DFT results

GGA-PBEsol gives the neutral N self-interstitial in GaInNAs (R3m) (-1% biaxial strain in the (0001) plane of the ordered structure, 28-atom supercell) a density of states N(E) averaged over approximately E$_{F}$ ± 0.4 eV of 0.169 states/eV per atom.